First-principles data

Compound & Space group & Case & Functional & Remark & Result \\
\hline
RbAgBiF5 & C2/c & - & r2SCAN shifted to the HSE06 gap + spin-orbit coupling & - & refractive index at 589 nm (at 21° from c) 1.62; refractive index at 589 nm (at 34° from a) 1.66; refractive index at 589 nm (along b) 1.66 \\
Li$_3$Ca$_2$IrO$_6$ & C2/m & - & r2SCAN shifted to the HSE06 gap & - & calculated onset above band gap 0.07 eV; onset of direct absorption at 10 per μm 1.84 eV; direct absorption at 589 nm 11 per μm; efficiency of an ideal solar cell 0.5 μm thick by direct absorption 11.7 % \\
NaRhCl4 & C2/c & - & hybrid DFT (HSE06) & - & calculated band gap 3.3 eV \\
Rb$_2$SrPu$_2$O$_7$ & I4/mmm & - & r2SCAN shifted to the HSE06 gap & - & refractive index at long wavelengths 2.04; electronic permittivity 4.15; refractive index at 589 nm 2.13; birefringence at long wavelengths 0.070; birefringence at 589 nm 0.059; onset of direct absorption at 1 per μm 2.56 eV \\
CaNb$_2$O$_3$(PO$_4$)$_2$ & C2/c & - & DFT (r2SCAN) & - & bulk modulus 94 GPa \\
YbNi$_4$P$_2$ & P4$_2$/mnm & - & DFT (r2SCAN) & - & states at Fermi level with spin-orbit coupling 1.04 per eV per atom \\
delta-Ni$_2$Al$_3$ & P-3m1 & - & DFT (r2SCAN) & - & permittivity at 633 nm (ε1) 2.5; permittivity at 633 nm (ε2) 14 \\
CsHg$_2$Br & P2$_1$/m & - & r2SCAN+rVV10 & - & mean electron effective mass 0.36 m_e \\
TiMo$_8$ & I4/mmm & - & DFT (r2SCAN) & - & states at the Fermi level 0.49 per eV per atom \\
Tl2MgGeCl6 & R-3, no. 148 & - & r2SCAN+rVV10 & - & electron density of states mass 1.4 m_e; effective density of conduction states at 300 K 4.1e+19 per cm³; distance to the next conduction band 0.66 eV; hole mass 3.1 m_e; hole density of states mass 9.4 m_e; effective density of valence states at 300 K 7.3e+20 per cm³ \\
CdGe$_2$O$_5$ & P-1 & - & DFT (r2SCAN) & - & field gradient Vzz (Cd) 12.5 ×10²¹ V/m²; field gradient's asymmetry (Cd) 0.84 \\
CaYO$_2$Cl & C2/m & - & hybrid DFT (HSE06) & - & calculated least direct gap 5.51 eV; calculated band gap with spin-orbit coupling 5.51 eV \\
Ba$_2$ScZn$_3$Sn$_4$ & P-4m2 & - & DFT (r2SCAN) & - & mean interband ε2 from 800 to 2500 nm 19 \\
WCuAl$_2$ & Cmmm & - & DFT (r2SCAN) & - & elastic constant (C11) 292 GPa; elastic constant (C12) 157 GPa; elastic constant (C13) 51.2 GPa; elastic constant (C22) 186 GPa; elastic constant (C23) 139 GPa; elastic constant (C33) 366 GPa \\
Y$_2$Co$_3$ & Cmce & - & DFT (r2SCAN) & - & formation energy -0.1 eV/atom \\
YAlO2S & P4mm & - & DFT (r2SCAN) & - & formation energy -3.1 eV/atom \\
SrPd$_2$GeSi & I4mm & - & DFT (r2SCAN) & metallic, and in good metals electrons carry most of the heat & bulk over shear modulus 2.21; longitudinal sound speed 4.59 km/s; transverse sound speed 2.44 km/s; mean sound speed 2.73 km/s; Debye temperature 303 K; minimum lattice thermal conductivity 0.74 W/(m K) \\
Cs$_2$RbBr$_3$ & Immm & - & hybrid DFT (HSE06) & - & calculated least direct gap 5.53 eV; calculated band gap with spin-orbit coupling 5.35 eV; calculated least direct gap with spin-orbit coupling 5.35 eV \\
VRuBi & P4/nmm & - & r2SCAN+rVV10 & - & interband ε2 (3 eV) 28; interband ε2 (5 eV) 11 \\
Bi2CoO6 & P42/mnm & - & r2SCAN+U & - & electrons per atom (filled shells, O 2p) 5.0; band centre from the Fermi level (filled shells, O 2p) -2.90 eV \\
FePCl$_8$ & Pbcm & - & r2SCAN+U+rVV10 & - & nearest neighbours (P–Cl) 1.95 Å; nearest neighbours (Fe–Cl) 2.20 Å \\
BaAg$_2$SnTe$_3$Se & P1 & - & r2SCAN+rVV10 & - & electron mass (at 16° from c) 0.25 m_e; electron mass (at 17° from [1−10]) 0.39 m_e; electron mass (at 11° from [111]) 0.49 m_e \\
CaLaIr$_4$Si$_4$ & P4/mmm & 193Ir Mössbauer spectrum & DFT (r2SCAN) & - & isomer shift against Ir metal (Ir) -0.08 mm/s \\
La$_3$Nb$_2$N$_5$Se$_2$ & I4/mmm & - & DFT (r2SCAN) & - & formation energy -1.7 eV/atom \\
Hf$_3$Au$_4$ & I4/mmm & - & DFT (r2SCAN) & - & electrons outside the atoms per formula unit 0.10 \\
Mg$_3$Ir$_3$Zn$_2$B & P-62m & - & DFT (r2SCAN) & - & permittivity at 633 nm (ε1) 8.7; permittivity at 633 nm (ε2) 17 \\
Y$_3$Ir$_2$Cu$_2$Si$_4$ & Immm & - & DFT (r2SCAN) & - & colour CIELAB (L*) 72; colour CIELAB (a*) 1; colour CIELAB (b*) 8; colour CIELAB (C*) 8 \\
CsNiGaF$_6$ & Imma & - & r2SCAN+U & - & distance to the next valence band of its spin 0.09 eV \\
Y$_2$MnO$_4$(AsO$_4$) & I-4m2 & - & r2SCAN+U & - & mean spins with what they induce (Mn) 2 μB \\
BaRhIrB$_2$ & I-4m2 & - & DFT (r2SCAN) & - & colour CIELAB (L*) 67; colour CIELAB (a*) -3; colour CIELAB (b*) 0.00; colour CIELAB (C*) 3 \\
Ac$_3$Ru$_2$O$_{10}$ & C2/m & 99Ru Mössbauer spectrum & DFT (r2SCAN) & - & isomer shift against Ru metal (Ru) 0.18 mm/s; quadrupole coupling (Ru) -0.59 mm/s; field gradient Vzz (Ru) -7.64 ×10²¹ V/m²; field gradient's asymmetry (Ru) 0.92 \\
C14H14N2O & P-1 & - & r2SCAN+rVV10 & - & elastic constant (C11) 17.7 GPa; elastic constant (C12) 11.3 GPa; elastic constant (C13) 6.8 GPa; elastic constant (C22) 30.9 GPa; elastic constant (C23) 7.3 GPa; elastic constant (C33) 19.6 GPa \\